Computed values

PBE predicts that GdCuSb (P6_3/mmc, hexagonal) has a formation energy of -0.70 eV/atom.